DFT results

Crystal & Case & Theory & Remark & E$_{th}$ (thermochemical, 0 K) [eV] \\
\hline
the gas-phase dissociative ionization e⁻ + InMe2(SiMe3) → InMe2⁺ + SiMe3 + 2 e⁻ & - & PBE0-D3(BJ)//ωB97X-D3(BJ) & not checked against measurements & 8.36 \\
gas-phase electron–C$_{2}$H$_{4}$ collision process yielding the C$_{2}$H$_{3}$⁺ fragment ion, a neutral H atom and 2 free electrons & parent molecule: ethylene & B2GP-PLYP-D3(BJ)//ωB97X-D3(BJ) & this method's mean absolute error is over its lab check's limit & 13.21 \\
gas-phase dissociative electron attachment e⁻ + NMe2Pr → nPr + NMe2⁻ & parent molecule: N,N-dimethylpropylamine & r²SCAN-D4//ωB97X-D3(BJ) & not checked against measurements & 2.46 \\
the gas-phase dissociative ionization e⁻ + InCl(NMe2)2 → In(NMe2)2 + Cl⁺ + 2 e⁻ & - & r²SCAN-D4//ωB97X-D3(BJ) & not checked against measurements & 16.85 \\
the gas-phase dissociative ionization e⁻ + RhCl(CO)2 → Rh(CO)2⁺ + Cl + 2 e⁻ & - & r²SCAN-D4//ωB97X-D3(BJ) & not checked against measurements; a ground state's spin is unsure & 11.83 \\
gas-phase dissociative ionization e⁻ + AsHMe → AsMe + H⁺ + 2 e⁻ & - & B2GP-PLYP-D3(BJ)//ωB97X-D3(BJ) & not checked against measurements & 16.39 \\
gas-phase DEA reaction SnCl$_{3}$(NH$_{2}$) + e⁻ → SnCl$_{2}$(NH$_{2}$) + Cl⁻ & - & B2GP-PLYP-D3(BJ)//ωB97X-D3(BJ) & not checked against measurements & 0.03 \\
reaction TeO$_{2}$Cl(g) + e⁻ → TeOCl⁺(g) + O⁻(g) + e⁻ & - & ωB97M-V//ωB97X-D3(BJ) & not checked against measurements & 10.03 \\
the gas-phase dissociative ionization e⁻ + FeCpCl(CO)2 → FeCp(CO)2⁺ + Cl + 2 e⁻ & - & ωB97M-V//ωB97X-D3(BJ) & not checked against measurements & 9.90 \\
the gas-phase dissociative electron attachment e⁻ + Nb(NtBu) → Nb⁻ + NtBu & - & PBE0-D3(BJ)//ωB97X-D3(BJ) & not checked against measurements; an atom's spin-orbit lowering may be too small & 4.60 \\
reaction CBr$_{2}$I$_{2}$(g) + e⁻ → CBr$_{2}$I⁺(g) + I⁻(g) + e⁻ & - & B2GP-PLYP-D3(BJ)//ωB97X-D3(BJ) & not checked against measurements & 6.36 \\
process AuS(g) + e⁻ → Au⁺(g) + S(g) + 2e⁻ & - & CCSD(T)//ωB97X-D3(BJ) & not checked against measurements; includes a large, rough spin-orbit shift & 11.82 \\
gas-phase dissociative electron attachment e⁻ + PH2(NEtMe) → PH(NEtMe)⁻ + H & - & PBE0-D3(BJ)//ωB97X-D3(BJ) & not checked against measurements & 2.34 \\
the gas-phase dissociative ionization e⁻ + RhClBr → RhBr + Cl⁺ + 2 e⁻ & - & B2GP-PLYP-D3(BJ)//ωB97X-D3(BJ) & not checked against measurements & 15.79 \\
gas-phase dissociative electron attachment e⁻ + V(OMe)2 → V(OMe) + OCH3⁻ & - & CCSD(T)//ωB97X-D3(BJ) & not checked against measurements & 3.56 \\
the gas-phase dissociative ionization e⁻ + CFBr2I → CFBrI + Br⁺ + 2 e⁻ & - & ωB97M-V//ωB97X-D3(BJ) & - & 14.16 \\
gas-phase ion-pair formation e⁻ + AlMe(iBu) → AlMe⁺ + iBu⁻ + e⁻ & - & r²SCAN-D4//ωB97X-D3(BJ) & not checked against measurements & 9.46 \\
reaction B(SiCl$_{3}$)Cl$_{2}$(g) + e⁻ → B(SiCl$_{3}$)Cl⁺(g) + Cl⁻(g) + e⁻ & - & ωB97M-V//ωB97X-D3(BJ) & not checked against measurements & 8.71 \\
the gas-phase dissociative ionization e⁻ + AsF2 → AsF⁺ + F + 2 e⁻ & - & r²SCAN-D4//ωB97X-D3(BJ) & not checked against measurements & 14.07 \\
reaction SiHCl$_{2}$Br(g) + e⁻ → SiHCl$_{2}$⁺(g) + Br⁻(g) + e⁻ & - & ωB97M-V//ωB97X-D3(BJ) & not checked against measurements & 8.41 \\
gas-phase electron–CuClBr collision process yielding the CuBr⁺ fragment ion, a neutral Cl atom and 2 free electrons & - & CCSD(T)//ωB97X-D3(BJ) & not checked against measurements & 12.03 \\
gas-phase dissociative ionization e⁻ + GeCp(OH) → GeCp + OH⁺ + 2 e⁻ & - & B2GP-PLYP-D3(BJ)//ωB97X-D3(BJ) & not checked against measurements & 17.26 \\
gas-phase DEA reaction MoCl$_{5}$(NCO) + e⁻ → MoCl$_{4}$(NCO) + Cl⁻ & - & PBE0-D3(BJ)//ωB97X-D3(BJ) & not checked against measurements & -2.11 \\
the gas-phase dissociative electron attachment e⁻ + SnMe(NH2)3 → Sn(NH2)3⁻ + CH3 & - & CCSD(T)//ωB97X-D3(BJ) & not checked against measurements & 0.77 \\
gas-phase dissociative electron attachment e⁻ + ZnMe(GeH3) → Zn(GeH3) + CH3⁻ & - & B2GP-PLYP-D3(BJ)//ωB97X-D3(BJ) & not checked against measurements & 2.97 \\
gas-phase dissociative ionization e⁻ + CH2Ph → Ph + CH2⁺ + 2 e⁻ & parent molecule: benzyl radical & B2GP-PLYP-D3(BJ)//ωB97X-D3(BJ) & not checked against measurements; spin-contaminated & 15.38 \\
the gas-phase dissociative electron attachment e⁻ + ZnCl(NSi2H6) → ZnCl⁻ + NSi2H6 & - & r²SCAN-D4//ωB97X-D3(BJ) & not checked against measurements & 1.60 \\
the gas-phase ion-pair formation e⁻ + CMe4 → CH2tBu⁺ (rearranged) + H⁻ + e⁻ & parent molecule: neopentane & B2GP-PLYP-D3(BJ)//ωB97X-D3(BJ) & not checked against measurements & 10.20 \\
gas-phase DEA reaction CF$_{3}$CH$_{2}$OH + e⁻ → OCH$_{2}$CF$_{3}$ + H⁻ & parent molecule: 2,2,2-trifluoroethanol & r²SCAN-D4//ωB97X-D3(BJ) & not checked against measurements & 3.59 \\
the gas-phase dissociative ionization e⁻ + Ir(MeCp)(cod) → Ir(MeCp)⁺ + cod + 2 e⁻ & cod: 1,5-cyclooctadiene & r²SCAN-D4//ωB97X-D3(BJ) & not checked against measurements & 11.66 \\
the gas-phase dissociative ionization e⁻ + Ga(CH2SiMe3)Cl2 → Ga(CH2SiMe3)Cl + Cl⁺ + 2 e⁻ & - & PBE0-D3(BJ)//ωB97X-D3(BJ) & not checked against measurements & 17.29 \\
the gas-phase dissociative electron attachment e⁻ + IrCp2 → IrCp + Cp⁻ & - & B2GP-PLYP-D3(BJ)//ωB97X-D3(BJ) & not checked against measurements & 3.04 \\